First-principles data

## TiBaS3 (space group No. 167)
HSE06 results
Γ-point frequency of the computational cell's topmost phonon branch: 431.6 1/cm

## La2W4Si3GeC2 (space group I4mm)
PET-OMAD-S (machine-learned potential) results
formation enthalpy: -0.39 eV atom⁻¹